Calculated properties

Crystal, System, Theory, Remark, "Binding energy of the Rh 3d5/2 photoemission line (zero at the Fermi level, calibrated using one measured line) [eV]", XPS chemical shift of Rh 3d5/2 from the substrate component [eV], Initial-state contribution to the Rh 3d5/2 core-level shift relative to the substrate peak [eV], Rh 3d5/2 core-level shift from the substrate line (final-state part only) [eV]
adsorbate-free Rh (111) facet, "surface Rh atom (bonded to 9 Rh, and to Ga of the adsorbate; level with the adsorbate-free surface's top heavy atom) beside intact adsorbed GaCl3, coverage 1.01 per nm²", r2SCAN ΔSCF on r2SCAN+rVV10 geometries, "its lab check passed, but had no case like this; at best metastable, as a reacted form is lower", 306.99, -0.23, -0.44, 0.21